DFT results

Crystal & Space group & Functional & Average volume per atom [Å^3/atom] \\
\hline
orthorhombic Sc4YN5 & Immm, orthorhombic & GGA-PBEsol & 11.8 \\
InAuTe & P63/mmc & GGA-PBEsol & 26.3 \\